DFT results

At the ωB97M-V/SMD//B3LYP-D4 level, the aqueous cleavage of the Ge-Si bond of Ge(SiH3)(OH)2-SiH3 (a cluster model of SiGe) by HO2⁻ (keeping its O-O bond) (3 further explicit waters, etchant at 1 mol/L, an alternative to the lowest path found, associative path) (remark: this method missed its lab check; rough, as a constrained structure stands in for a saddle; ωB97M-V's barriers for Ge and SiGe are far above those from measured etch rates) shows an effective activation Gibbs energy at 25 °C (maximum rise above the lowest preceding minimum, reactants included) of 89.7 kJ mol⁻¹.
According to LC-ωPBE-D3(BJ)/SMD//B3LYP-D4, the aqueous cleavage of the Si-H bond of Si(SiH3)(CH3)(OH)-H (a cluster model of silicon with carbon) by water (associative pathway in pure water, 3 extra explicit H2O) (remark: this method missed its lab check) has an effective activation Gibbs energy at 25 °C (maximum rise above the lowest preceding minimum, reactants included) of 118.8 kJ mol⁻¹ and a lg(k/s⁻¹) per bond from Eyring theory in pure H2O at 25 °C of -8.0.